First-principles data

We ran r2SCAN+rVV10 on t-Hf$_{0.5}$Zr$_{0.5}$O$_2$:Mg (P42/nmc) with 6.25% Mg on the cation sublattice and 3.12% charge-compensating V_O on the O sublattice (in-plane cell vectors of the polar phase's (111) plane scaled by -2% biaxial strain, own orientation of lowest energy, one special quasi-random Hf$_{15}$Zr$_{15}$Mg$_2$O$_{62}$ cell) (remark: the tetragonal cell is distorted, and is tetragonal only on average) and found that its average Bader charge per Mg atom is 1.77 e, its average Bader charge per Hf atom is 2.72 e, its average Bader charge per Zr atom is 2.69 e and its average Bader charge per O atom is -1.37 e.
We ran r2SCAN+rVV10 on monoclinic (P21/c) HfO2 with Mg on 3.12% of the cation sites, compensating vacancies on 1.56% of the O sites and uncompensated vacancies on 3.12% of the O sites (stress-free, one quasi-random Hf31MgO61 cell) and found that its average Bader charge per Mg atom is 1.77 e, its average Bader charge per Hf atom is 2.64 e and its average Bader charge per O atom is -1.37 e.